Calculated properties

When the reaction [I]* + Hf(NMe2)4 → NMe2* + [I]Hf(NMe2)3 (Hf(NMe2)4 = tetrakis(dimethylamido)hafnium) at a full inhibitor layer of iodoethane (bound by EtI → C2H5* + I*; 2.7 per nm²), less one molecule per cell, on clean Cu(111) (surface cell area 1.48 nm²) is calculated with optB88-vdW//r2SCAN+rVV10 (remark: not checked against measurements), the transition-state level, with the zero of energy at the separated reactants is -0.03 eV, the activation energy Ea referenced to the adsorbed state is 1.18 eV, the reaction energy with the products still adsorbed, referenced to the separated reactants is -0.40 eV and the reaction energy from the separated reactants to the separated products is 0.60 eV.
When the reaction Ru(tmm)(CO)3 → Ru(tmm)(CO)2* + CO (Ru(tmm)(CO)3 = tricarbonyl(trimethylenemethane)ruthenium) at a full inhibitor layer of 1,2,4-triazole (bound by triazole + NH2* → C2H2N3* + NH3; 3.4 per nm²), less one molecule per cell, on amorphous Si3N4, surface groups: 4.3 NH2/nm² + 4.3 NH/nm² (surface cell area 1.16 nm²) is calculated with HSE06-D3(BJ)//r2SCAN+rVV10 (remark: not checked against measurements; its edge-sharing tetrahedra may be unusually reactive; one patch of a glass that a learned potential made; the slab has a lower form), the transition-state level, with the zero of energy at the separated reactants is 1.22 eV, the activation energy Ea referenced to the adsorbed state is 2.02 eV, the transition-state destabilization by the inhibitor (positive if raised), inhibited minus uninhibited surface at their respective best sites is 0.38 eV, the reaction energy with the products still adsorbed, referenced to the separated reactants is 0.49 eV and the reaction energy from the separated reactants to the separated products is 0.74 eV.
We ran r2SCAN+rVV10 on the reaction O-[C4H12NSi]* + Ru(EtCp)2 → O-Ru(EtCp)* + [C4H12NSi]EtCp (Ru(EtCp)2 = bis(ethylcyclopentadienyl)ruthenium) at a full inhibitor layer of bis(dimethylamino)dimethylsilane (bound by SiMe2(NMe2)2 + H* → SiC4H12N* + C2H7N; 2.1 per nm²) on amorphous SiO2 with 4.1 OH/nm² (surface cell area 1.45 nm²) (remark: not checked against measurements; from a constrained structure, not a true saddle; one patch of a glass that a learned potential made; the slab has a lower form) and found that its transition-state level, with the zero of energy at the separated reactants is 3.41 eV and its activation energy Ea referenced to the adsorbed state is 4.20 eV.
When the reaction HfCl4 → HfCl3* + Cl* at a full inhibitor layer of 1,2,4-triazole (bound by triazole → C2H3N3*; 3.8 per nm²), less one molecule per cell, on clean Ru(0001) (surface cell area 1.57 nm²) is calculated with r2SCAN+rVV10 (remark: not checked against measurements; an unconfirmed saddle; the inhibitors move aside, over an unknown barrier), the transition-state level, with the zero of energy at the separated reactants is -3.18 eV and the transition-state destabilization by the inhibitor (positive if raised), inhibited minus uninhibited surface at their respective best sites is -0.36 eV.
We ran rev-vdW-DF2//r2SCAN+rVV10 on the reaction Hf(NMe2)4 → C8H23HfN4* + H* (by C-H scission; Hf(NMe2)4 = tetrakis(dimethylamido)hafnium) at a full inhibitor layer of (diethylamino)trimethylsilane (bound by SiMe3(NEt2) → SiC7H18N* + ½ H2; 2.0 per nm²), less one molecule per cell, on clean W(110) (surface cell area 1.48 nm²) (remark: not checked against measurements; an unconfirmed saddle) and found that its transition-state level, with the zero of energy at the separated reactants is -1.13 eV, its activation energy Ea referenced to the adsorbed state is 0.19 eV and its transition-state destabilization by the inhibitor (positive if raised), inhibited minus uninhibited surface at their respective best sites is 1.91 eV.
We ran rev-vdW-DF2//r2SCAN+rVV10 on the reaction [C6H6N]* + MoO2Cl2 → Cl* + [C6H6N]MoO2Cl at a full inhibitor layer of aniline (bound by aniline → C6H6N* + ½ H2; 4.5 per nm²) on TiN (100), bare (surface cell area 1.78 nm²) (remark: not checked against measurements; from a constrained structure, not a true saddle; the top may be a constrained point on the way into the layer) and found that its transition-state level, with the zero of energy at the separated reactants is 1.33 eV.
When the reaction HfCl4 → HfCl3* + Cl* at a full inhibitor layer of bis(dimethylamino)dimethylsilane (bound by SiMe2(NMe2)2 + H* → SiC4H12N* + C2H7N; 1.7 per nm²), less one molecule per cell, on amorphous HfO2 with 6.7 OH/nm² (surface cell area 1.19 nm²) is calculated with r2SCAN+rVV10 (remark: not checked against measurements; one patch of a glass that a learned potential made), the transition-state level, with the zero of energy at the separated reactants is -1.88 eV, the activation energy Ea referenced to the adsorbed state is 0.27 eV, the transition-state destabilization by the inhibitor (positive if raised), inhibited minus uninhibited surface at their respective best sites is 0.39 eV and the reaction energy with the products still adsorbed, referenced to the separated reactants is -2.23 eV.
When the reaction Si-O + H2O → Si-OH + H-O of one molecule with one Si-O bond in BSG oxide with a 4:15 B-to-Si atomic ratio (simulation cell Si30B8O72) (a single typical 1.63 Å bond between the attacked Si (bound to 4 O) and the leaving O (bound to 2 Si, bond angle 140°)) is calculated with r2SCAN on r2SCAN+rVV10 geometries (remark: barely checked against measurements; the glass is a bond-switching model; probably about 0.2 eV too low, to judge by coupled cluster on molecules), the TS energy (relative to the isolated molecule and bare glass) is 1.46 eV and the activation energy relative to the molecule's lowest-energy state next to the bond is 1.78 eV.
When the reaction Hf(NMe2)4 → C8H23HfN4* + H* (by C-H scission; Hf(NMe2)4 = tetrakis(dimethylamido)hafnium) at a full inhibitor layer of acetylacetone (enol) (bound by Hacac → C5H7O2* + ½ H2; 3.3 per nm²), less one molecule per cell, on clean Mo(110) (surface cell area 1.54 nm²) is calculated with r2SCAN+rVV10 (remark: not checked against measurements; from a constrained structure, not a true saddle), the transition-state level, with the zero of energy at the separated reactants is 0.01 eV, the activation energy Ea referenced to the adsorbed state is 0.84 eV and the transition-state destabilization by the inhibitor (positive if raised), inhibited minus uninhibited surface at their respective best sites is 3.26 eV.
We ran optB88-vdW//r2SCAN+rVV10 on the reaction [C5HF6O2]* + MoO2Cl2 → Cl* + [C5HF6O2]MoO2Cl at a full inhibitor layer of hexafluoroacetylacetone (enol) (bound by Hhfac + OH* → C5HO2F6* + H2O; 2.7 per nm²), less one molecule per cell, on amorphous Al2O3 with 7.2 OH/nm² (surface cell area 1.11 nm²) (remark: not checked against measurements; from a constrained structure, not a true saddle; one patch of a glass that a learned potential made; the constraint may raise the top; the products lie above the transition state; the slab has a lower form) and found that its transition-state level, with the zero of energy at the separated reactants is 0.64 eV.
When the reaction Si-N + HF → Si-F + H-N of one molecule with one Si-N bond in a-Si2N2O (cleavage of one typical 1.75 Å bond between the attacked Si (bonded to 1 O, 3 N) and N (bonded to 3 Si, at 87° and 134° to the cleaved bond)) is calculated with r2SCAN on r2SCAN+rVV10 geometries (remark: barely checked against measurements; a learned potential made the glass; other bonds change too; probably about 0.2 eV too low, to judge by coupled cluster on molecules; the highest of 3 saddles), the TS energy (relative to the isolated molecule and bare glass) is 1.64 eV and the activation energy relative to the molecule's lowest-energy state next to the bond is 2.06 eV.